* Cl on O's site in amorphous Ga-Zn oxide (Ga:Zn = 5:1), at an O site originally bonded to Ga at 1.83 Å, Ga at 1.84 Å, Ga at 1.92 Å, Fermi level at the conduction band minimum, against ½Cl2 and ½O2: HISS (remark: a learned potential made the glass; not checked against measurements; one site in one model; the ion has left its site, so it's more like an interstitial near a neutral vacancy) formation energy at charge -1 4.23 eV
* sinoite (disilicon dinitride oxide), complex of F substituting for O and a N vacancy (F<sub>O</sub>–V<sub>N</sub>), charge -1, spin 1/2, about C1 symmetry, nucleus: N with 3 Si at 1.69 to 1.82 Å, 1.82 Å from the atom with the most spin: r²SCAN on HSE06 geometries ¹⁴N nuclear quadrupole coupling constant -1.94 MHz, ∫(ρ↑ − ρ↓) dV over the atom's Voronoi cell 0.051 electrons
* silicon vacancy close to the Si(001)/HfO<sub>2</sub> interface, 3.1 Å into the Si from interface 1, the upper (001) face of Si against HfO2, at a site bonded to 4 Si, Fermi level at the VBM of Si, against Si: HSE06 (remark: one site in one model; includes a wider rearrangement of the stack; not converged with the cell's size; not checked against measurements) formation energy of the defect with charge q = +2 1.89 eV
* (10-10)-oriented β-phase Si<sub>3</sub>N<sub>4</sub> with 3 F in place of each of 3.0 N atoms per nm² of its originally bare surface, 1.32 nm² supercell: rev-vdW-DF2//r²SCAN+rVV10 (remark: a rebuilt layer, which a real surface needn't reach) E<sub>vac</sub>(modified) − E<sub>vac</sub>(unmodified), each relative to the potential deep in the slab 0.75 eV
* In-Ga-Zn oxide (amorphous, 4:2:3 metal atomic ratio), O atom (bonded to 2 In and 2 Zn; 3.30 Å from the defect) at an O vacancy (charge +2; the missing O was bonded to 2 In and 2 Zn; nearest metals Zn at 2.3 Å, In at 2.5 Å, Zn at 2.6 Å, In at 3.1 Å and In at 3.3 Å): LAK on r²SCAN geometries (remark: such values missed their lab check; a learned potential made the glass) ¹⁷O C_Q -1.37 MHz
* Zr6PtSb2 (P-62m), r2SCAN structure: r²SCAN+SOC ⟨v<sub>F</sub>⟩ 3.78 ×10⁵ m/s
* pair of neutral K and Cu atoms in vacuum, spin-polarized (unrestricted), lowest state found: scalar-relativistic r²SCAN net unpaired electron count at an internuclear distance of 1.8 Å 0.00, net unpaired electron count at an internuclear distance of 2 Å 0.00, net unpaired electron count at an internuclear distance of 2.2 Å 0.00
* α-cristobalite SiO2(101) with 4.9 single silanols per nm², etch step (*NH)2(*O)SiF + H2O(g) → (*NH)2SiF(OH) + *OH (H2O breaking the Si-O back bond; NH in place of two of the site's O neighbours), 1.63 nm² cell: HSE06-D3(BJ)//r²SCAN+rVV10 (remark: not checked against measurements) ΔE<sub>ads</sub> prior to reaction (< 0 when bound) -0.67 eV, energy of reaction (infinitely separated reactants to product) 0.23 eV, relative energy of the product at the best site found (separated reactants as zero) 0.08 eV